formula  case  method  remark  result
HCOOH* dissociating to CHOH* + O* on Rh(111) at 2.5 Me-amd/nm²  1.57 nm² cell, Me-amd: N,N'-dimethylacetamidinate  harmonic transition-state theory on rev-vdW-DF2  this method missed its lab check on clean surfaces' barriers; the barrier may be too high, as the path starts above the reactants' lowest state  log10 of the rate constant of the forward reaction in s⁻¹ at 200 °C 0.1; log10 of the rate constant of the forward reaction in s⁻¹ at 300 °C 2.0; log10 of the rate constant of the forward reaction in s⁻¹ at 400 °C 3.3; log10 of the reverse rate coefficient in s⁻¹ per surface site at 300 °C, for unit coverages of the reacting species 5.0
reaction Ir(cod)(Cp)* → Ir(cyclo[CCH2CH2CHCHCH2CH2CH])(Cp)* + H* on Ir(211) precovered with 5.5 H per nm²  1.82 nm² cell, cod: 1,5-cyclooctadiene  harmonic transition-state theory on optB88-vdW//rev-vdW-DF2  the same calculation in rev-vdW-DF2 missed its lab check on clean surfaces' barriers; an adsorbate's ring lies on the surface, and has nearly left its metal; the barrier may be far too high, as the path may not begin at the reactant's lowest pose; may be too fast, as any rise to the separated fragments isn't counted  log10 of the rate constant of the forward reaction in s⁻¹ at 200 °C 7.6; log10 of the rate constant of the forward reaction in s⁻¹ at 300 °C 8.5; log10 of the rate constant of the forward reaction in s⁻¹ at 400 °C 9.1
N2H4* dissociation to 2 NH2* on the Mo(110) surface covered with 3.6 PF3 per nm²  slab cell with a surface area of 1.12 nm²  harmonic transition-state theory on RPBE//rev-vdW-DF2  -  log10 of the rate constant of the forward reaction in s⁻¹ at 200 °C 10.1; log10 of the rate constant of the forward reaction in s⁻¹ at 300 °C 10.7; log10 of the rate constant of the forward reaction in s⁻¹ at 400 °C 11.1; log10 of the reverse rate coefficient in s⁻¹ per surface site at 300 °C, for unit coverages of the reacting species -13.0
Ru(CO)5* fragmentation step giving Ru(CO)4* + CO* on an Ru(0001) slab  -  harmonic transition-state theory on r²SCAN+rVV10//rev-vdW-DF2  the same calculation in rev-vdW-DF2 missed its lab check on barriers; a ligand is bound by another atom than usual; it probably has a faster way to split  log10 of the rate constant of the forward reaction in s⁻¹ at 200 °C 12.0; log10 of the rate constant of the forward reaction in s⁻¹ at 300 °C 12.2; log10 of the rate constant of the forward reaction in s⁻¹ at 400 °C 12.3